Computed values

MoOCl4/a-SiO2 with 4.1 surface OH groups per nm², molecular adsorption, coverage 0.69 nm⁻² by RPA+rSE@PBEsol//r2SCAN+rVV10 (remark: not checked against measurements; one small patch, and a learned potential made the glass; the surface is metastable, as it has a lower form) -> adsorption energy (negative if bound) -0.98 eV
a-InGaZnO (In:Ga:Zn = 2:2:1), In atom (bonded to 5 O; 3.58 Å from the defect) at interstitial H (charge -1; as a hydroxyl; nearest metals In at 2.5 Å, Zn at 2.5 Å, In at 2.9 Å, Zn at 3.0 Å and In at 3.2 Å) by DFT-r2SCAN (remark: such values missed their lab check, which had only other elements; a learned potential made the glass; metals trap two of the electrons, and in HSE06 such forms are almost never as stable as charge +1; includes a lasting rearrangement of the glass) -> ¹¹⁵In nuclear quadrupole coupling constant (C_Q) 205 MHz, ηQ 0.78